First-principles data

Compound; System; Theory; Remark; Result
Si(111), with one H on each top Si atom; etch step (*Si)3Si• + SF4(g) → (*Si)3SiF + SF3(g) (the dangling bond taking F from SF4), 1.15 nm² cell; HSE06-D3(BJ)//r2SCAN+rVV10 with a CCSD(T) cluster correction; not checked against measurements; pre-reaction adsorption energy (negative = favorable) -0.23 eV
OH-terminated α-cristobalite SiO2(101), 4.9 single SiOH/nm²; "reaction O-SiPh(OMe)2* + H2O → O-Si(OH)(OMe)2* + C6H6 (co-reactant's ligand exchange; following O-H* + SiPh(OMe)3 → O-SiPh(OMe)2* + MeOH; the grafted Si is bonded to one O of the surface), 1.63 nm² cell"; r2SCAN+rVV10; not checked against measurements; "adsorption energy prior to reaction, negative for binding -0.77 eV; E_rxn (separated products vs. separated reactants) -0.87 eV; reaction energy for the lowest-energy site found, between separated reactants and separated products -1.10 eV; energy of the adsorbed products relative to the separated reactants, before desorption -1.24 eV; desorption energy E_des (gaseous product) 0.37 eV"